PBE+D3(BJ) predicts that TaWSe4 (space group C2/m) (-1.5% biaxial strain in the (100) plane) has a distance from tungsten to the furthest atom in its first coordination sphere of 2.544 Å and an ε⊥ (normal to the (100) plane) of 0.517 %.